Calculated properties

Compound  Space group  Functional  Result
tetragonal Ni5InSe  P4/mmm  DFT (r2SCAN)  volume 13.0 Å³/atom
tetragonal Hf2FeIr  P4/mmm  DFT (r2SCAN)  magnetic moment 0.24 μB/atom
trigonal MnTcBr6  P-31m  r2SCAN+U+rVV10  formation energy -0.81 eV/atom
rhombohedral NiCu  R-3m  DFT (r2SCAN)  states at the Fermi level 1.00 per eV per atom